DFT results

formula	space group	case	functional	remark	result
Ag7 Cu1	R-3m	biaxial ε∥ = -3%, (0001) plane	DFT-PBEsol	doubtful	energy relative to the unstrained cell 21.43 meV/atom
Cr1 Hf2 Mn1	Fm-3m	[111] axis strained uniaxially by -3%	DFT-PBEsol	-	volume 15.7 Å³/atom
B2 CoFe	Pm-3m	biaxial ε∥ = +1.5%, (110) plane	DFT-PBEsol	-	orbital moment of the most magnetic element 0.055 μB; energy relative to the unstrained cell 5.813 meV/atom; mean in-plane stress, positive in tension 5.808 GPa
Ga1 In4 P5	I-4	-	DFT-PBEsol	-	elastic constant C13 54.37 GPa; elastic constant C33 101.5 GPa; elastic constant C44 46.93 GPa; Poisson's ratio (Hill average) 0.283; Vickers hardness (empirical estimate) 5.361 GPa; longitudinal speed of sound in a polycrystal 5.002 km/s
Ag1 Ga1 Mg1 Se3	Cm	-	DFT-r2SCAN	-	volume 25.4 Å³/atom
NbS	P-6m2	-	DFT-HSE06	-	density of states within about 0.2 eV of the Fermi level 0.511 states/eV per atom; mean Fermi velocity 7.172 10⁵ m/s
Mn5 Rh1	Cmmm	-	MACE-MPA-0 (machine-learned potential)	-	energy of formation -0.07 eV/atom
Bi1 Cu2 Sn1	P3m1	-	DFT-r2SCAN	-	volume 20.0 Å³/atom
Ge1 Sn3	Pmmn	-	DFT-r2SCAN	-	volume 32.0 Å³/atom
Ag1 Al2 Au4 Cu1	R-3m	-	DFT-PBEsol	-	density of states within about 0.2 eV of the Fermi level 0.258 states/eV per atom
As1 Ga1 In4 P4	I-4m2	-	mBEEF	-	hole mass (harmonic mean over directions) 0.163 m_e
Hg1 Li2 S2 Se2 Si1	Aem2	-	DFT-HSE06	-	density 4.266 g/cm³; mean distance to the nearest neighbour 2.300 Å; lattice constant a 8.179 Å; lattice constant b 8.208 Å; lattice constant c 10.78 Å
ZnN6	C2	+1.6% biaxial strain in the (010) plane	DFT-PBEsol	doubtful	mean electron mass 1.27 m_e
Ta3Mo5	P4/mmm	-	DFT-PBEsol	-	computed band gap 0.00 eV
Ge4 Nb2 Ti1 Zr3	Amm2	-	DFT-r2SCAN	-	volume 18.0 Å³/atom
Al2 La1 O6 Sc1	Imm2	biaxial ε∥ = +1.6%, (001) plane	vdW-DF	-	mean electron mass 1.75 m_e
Cd3 Hg2 S3 Te2	I-4m2	[001] axis strained uniaxially by +2.4%	DFT-HSE06	-	lattice constant a 4.333 Å; lattice constant c 31.39 Å; density 6.142 g/cm³; mean distance to the nearest neighbour 2.637 Å; shortest distance from Te to its first shell of neighbours 2.803 Å; longest distance from Te to its first shell of neighbours 2.808 Å
Ag3 Hf1 Na1 Te4	P-43m	[001] axis strained uniaxially by +2.4%	AK13	-	computed band gap 2.37 eV
C2H12N12O4	C2/c	at 4 GPa	r²SCAN+D4	doubtful	hole mass (harmonic mean over directions) 8.075 m_e
O12 Pb2 Y5	C2/m	-	DFT-r2SCAN	-	density 6.452 g/cm³; mean distance to the nearest neighbour 2.208 Å; lattice constant a 12.58 Å; lattice constant b 6.115 Å; lattice constant c 7.386 Å; β of the conventional cell 107.8 °
Pt1 S1 Se1	P3m1	biaxial ε∥ = -3%, (0001) plane	r²SCAN+rVV10	-	lattice constant a 3.530 Å; lattice constant c 22.39 Å; density 8.413 g/cm³; mean distance to the nearest neighbour 2.427 Å; shortest distance from Pt to its first shell of neighbours 2.385 Å; longest distance from Pt to its first shell of neighbours 2.484 Å
F	C2/m	-	r²SCAN+D3(BJ)	doubtful	hole mass (harmonic mean over directions) 3.904 m_e
Al2 C1 S1	I-42d	-	MS2	-	mean electron mass 0.32 m_e
Y6N5F	C2/m	-1% biaxial strain in the (001) plane	DFT-r2SCAN	-	density of states within about 0.4 eV of the Fermi level 0.200 states/eV per atom; energy relative to the unstrained cell 3.202 meV/atom; mean in-plane stress, positive in tension -3.333 GPa